Simulation summary

With MACE-MPA-0+D3(BJ) (machine-learned potential), we obtain for a boron substitutional on gallium in tetragonal ordered In₀.₇₅Ga₀.₂₅P [P-4m2, tetragonal] (1 in 4) an energy of substitution of 1.93 eV.